Calculated properties

Formula, System, Functional, Remark, Result
Si(111) with one F on each top Si atom, "etch step (*Si)3Si• + SF4(g) → (*Si)3SiF + SF3(g) (the dangling bond taking F from SF4), 1.15 nm² cell", RPBE//r2SCAN+rVV10, not checked against measurements, "ΔE_ads before reaction (negative if bound) 0.18 eV; energy change of reaction, separated reactants to products after desorption -1.66 eV; reaction energy from the separated reactants to the adsorbed products, before desorption -1.57 eV; desorption energy of the product molecule -0.09 eV"
β-Si3N4(0001) with 6.0 NH2 and 6.0 NH per nm², "reaction N-HfCl3* + NH3 → N-HfCl2(NH2)* + HCl (co-reactant's ligand exchange; following N-H* + HfCl4 → N-HfCl3* + HCl; the grafted Hf is bonded to one N and three NH2 of the surface), 1.50 nm² cell", ωB97M-V//r2SCAN+rVV10, not checked against measurements, "adsorption energy of the reactant before it reacts (negative values mean binding) -0.49 eV; energy change on going from the separated reactants to the separated products 1.22 eV; reaction energy from separated reactants to adsorbed products, before desorption 0.77 eV; desorption energy E_des (gaseous product) 0.45 eV"